First-principles data

When MoOBr₂* → MoOBr* + Br* on O-precovered, Si-terminated Mo₃Si(110) (11.8 O/nm²) (slab area 1.35 × 10⁻¹⁴ cm² per cell) is calculated with r2SCAN+rVV10//rev-vdW-DF2 (remark: the same calculation in rev-vdW-DF2 missed its lab check on clean surfaces' barriers; the layer has a lower arrangement that the search missed; the saddle has no imaginary mode on a rigid slab; the surface itself rearranges; the layer rearranges into a higher form than its reference, and a lower one may exist), the transition-state energy relative to that on the clean surface, both referenced to the gas phase is 1.32 eV.
When TaF₅* → TaF₄* + F* on H-precovered, Al-terminated Al₃Ta(110) (17.2 H/nm²) (slab area 1.4 × 10⁻¹⁴ cm² per cell) is calculated with r2SCAN+rVV10//rev-vdW-DF2 (remark: the same calculation in rev-vdW-DF2 missed its lab check on clean surfaces' barriers; the surface itself rearranges; the search may have missed a lower arrangement of the layer; may include a further rebuilding of the surface; it binds differently on the clean surface), the transition-state energy relative to that on the clean surface, both referenced to the gas phase is 1.46 eV.
When SiH₂I₂* → SiH₂I* + I* on Ni-precovered, Si-terminated NiSi₂(111) (15.6 Ni/nm²) (slab area 1.15 × 10⁻¹⁴ cm² per cell) is calculated with RPBE//rev-vdW-DF2 (remark: it binds differently on the clean surface), the transition-state energy relative to that on the clean surface, both referenced to the gas phase is -1.90 eV.
We ran rev-vdW-DF2 on SiHCl₃* → SiCl₃* + H* on Si-terminated C54-TiSi₂(111) with 13.2 F/nm² preadsorbed (slab area 1.36 × 10⁻¹⁴ cm² per cell) (remark: this method missed its lab check on clean surfaces' barriers; the barrier may be too high, as the path starts above the reactants' lowest state; the surface itself rearranges; counts from the reactant's rearranged layer; the top may be too high, as its layer is in a higher form than the reactant's; the search may have missed a lower arrangement of the layer; may include a further rebuilding of the surface; the layer is metastable; the clean surface's value is doubtful) and found that its transition-state energy relative to that on the clean surface, both referenced to the gas phase is 2.22 eV.
When CH₃OH(ads) → CH₂OH(ads) + H(ads) on MeCp-covered Ir(111) (1.9 MeCp/nm²) (slab area 1.61 × 10⁻¹⁴ cm² per cell) is calculated with optB88-vdW//rev-vdW-DF2 (remark: the same calculation in rev-vdW-DF2 missed its lab check on clean surfaces' barriers; it binds differently on the clean surface; the clean surface's cell may differ in width), the transition-state energy relative to that on the clean surface, both referenced to the gas phase is 0.18 eV.
When the reaction H2O2* → OOH* + H* on Rh(111) precovered with 1.3 hfac per nm² (1.57 nm² cell, hfac: hexafluoroacetylacetonate) is calculated with optB88-vdW//rev-vdW-DF2 (remark: the same calculation in rev-vdW-DF2 missed its lab check on clean surfaces' barriers; only an estimate, as no saddle converged; a reactant or product has no intact minimum; the clean surface's value is doubtful; the clean surface's cell may differ in width), the transition-state energy relative to that on the clean surface, both referenced to the gas phase is 0.08 eV.
We ran rev-vdW-DF2 on SiHCl₃* → SiHCl₂* + Cl* on a CoSi(100) slab (Co/Si-terminated) with a preadsorbed Cp coverage of 1.9 nm⁻² (slab area 1.56 × 10⁻¹⁴ cm² per cell) (remark: this method missed its lab check on clean surfaces' barriers; DFT didn't follow the whole path; it binds differently on the clean surface; the clean surface's cell may differ in width) and found that its transition-state energy relative to that on the clean surface, both referenced to the gas phase is 0.66 eV.
We ran optB88-vdW//rev-vdW-DF2 on (CH₃)₂NNH₂* → N(CH₃)₂* + NH₂* on NH-precovered Mo(110) (10.7 NH/nm²) (slab area 1.12 × 10⁻¹⁴ cm² per cell) (remark: the same calculation in rev-vdW-DF2 missed its lab check on clean surfaces' barriers; it binds differently on the clean surface; further bonds break past the saddle) and found that its transition-state energy relative to that on the clean surface, both referenced to the gas phase is 1.50 eV.
When the reaction Si2Cl6* → SiCl2SiCl3* + Cl* on Si-terminated PtSi(011) (axes b < a < c) precovered with 15.8 Si per nm² (1.58 nm² cell) is calculated with RPBE//rev-vdW-DF2 (remark: the search may have missed a lower arrangement of the layer; DFT didn't follow the whole path; it binds differently on the clean surface), the transition-state energy relative to that on the clean surface, both referenced to the gas phase is 0.09 eV.
We ran RPBE//rev-vdW-DF2 on MoBr₄* → MoBr₃* + Br* over Si-terminated tetragonal MoSi₂(112) in the presence of 6.5 CH₃ per nm² (slab area 1.24 × 10⁻¹⁴ cm² per cell) (remark: the layer has a lower arrangement that the search missed; the surface itself rearranges; the layer rearranges into a higher form than its reference, and a lower one may exist; may include a further rebuilding of the surface; it binds differently on the clean surface) and found that its transition-state energy relative to that on the clean surface, both referenced to the gas phase is 5.24 eV.
When the reaction SiH3CH3* → SiH2CH3* + H* on Ni-terminated δ-Ni2Si(100) (axes b < a < c) precovered with 13.4 Si per nm² (1.05 nm² cell) is calculated with rev-vdW-DF2 (remark: this method missed its lab check on clean surfaces' barriers; the surface itself rearranges; it binds differently on the clean surface), the transition-state energy relative to that on the clean surface, both referenced to the gas phase is 1.81 eV.
When the reaction N2H4* → 2 NH2* on Ru(0001) precovered with 1.9 (MeCp) per nm² (slab area 1.59 × 10⁻¹⁴ cm² per cell) is calculated with optB88-vdW//rev-vdW-DF2 (remark: the same calculation in rev-vdW-DF2 missed its lab check on clean surfaces' barriers; the clean surface's cell may differ in width), the transition-state energy relative to that on the clean surface, both referenced to the gas phase is 0.57 eV.